First-principles data

LiTaCoAl [F4̄3m, no. 216], (110) surface plane, 8.3 Å thick film by DFT-LDA (remark: doubtful: it includes the strain energy of another functional's geometry) => surface energy per unit area 2.44 J/m²